{"formula": "half-Heusler LiCdAs(1 1 0) slab", "sg": "F-43m, #216", "case": "LiCdAs termination above LiCdAs, from the bulk band edges", "xc": "r2SCAN meta-GGA", "E_vac − E_CBM [eV]": 3.88}
{"formula": "YAgTeS(0001) slab", "sg": "R-3m, #166", "case": "S termination above Y, from the bulk band edges", "xc": "HSE06 hybrid DFT", "E_vac − E_CBM [eV]": 3.67}
{"formula": "CoPtF6", "sg": "R-3", "case": "(01-12) surface, ending in F over 2 F, from the bulk band edges", "xc": "HSE06 hybrid DFT", "E_vac − E_CBM [eV]": 5.67}
{"formula": "Ge4Te3S(1 0 -1) slab", "sg": "P2/c, #13", "case": "Ge4Te3S termination above Ge4Te3S, from the bulk band edges", "xc": "r2SCAN+rVV10", "E_vac − E_CBM [eV]": 3.81}
{"formula": "β-Cu2V2O7(0 1 1) slab", "sg": "C2/c, #15", "case": "O termination above O and 3 O, from the bulk band edges", "xc": "HSE06 hybrid DFT", "E_vac − E_CBM [eV]": 5.43}
{"formula": "Al(OH)2Br·2H2O(0 1 0) slab", "sg": "C2/c, #15", "case": "2 H termination above 2 O, from the bulk band edges", "xc": "r2SCAN+rVV10", "E_vac − E_CBM [eV]": 1.52}
{"formula": "ZnSiSb2(1 1 0) slab", "sg": "I-42d, #122", "case": "ZnSiSb2 termination above ZnSiSb2, from the bulk band edges", "xc": "HSE06 hybrid DFT", "E_vac − E_CBM [eV]": 3.68}
{"formula": "NaMnF4(0 1 0) slab", "sg": "P21/c, #14", "case": "F termination above F, from the bulk band edges", "xc": "HSE06 hybrid DFT", "E_vac − E_CBM [eV]": 4.42}